Crystal, System, Method, Remark, Energy (enthalpy) relative to AcBbA BcCaB stacking [meV per unit cell], Interlayer spacing between the facing atomic planes [Å]
bilayer of α-In2Se3 (fourfold side down) on α-In2Se3 (fourfold side up) in AcBbA AbBcA stacking, "0.5 GPa out-of-plane compression, bottom-to-top site notation, anions capitalized", r2SCAN+rVV10, "not checked against measurements; a layer's own planes slip at some shifts, so it may keep its form only by symmetry", 124.36, 3.780